Simulation summary

1. thermal ALD of Rh on Rh(100) using CpRh(C2H4)2 followed by O₂, doses: 10 Pa for 2 s then 100 Pa for 10 s, with 5 s purges: a mean-field microkinetic model on RPBE//rev-vdW-DF2 (worse than guessing on published processes) (remark: this model missed its lab check; the precursor already loosens a ligand as it lands; the model has no sink for the precursor's carbon, so any that stays limits growth; saturation is unsure, as dense layers rebuild the surface; no growth of Rh, with solid RhO2 favoured; that may be false, as this functional puts deposition too far uphill) net Rh growth per cycle (100 °C) 0.00 atoms/nm²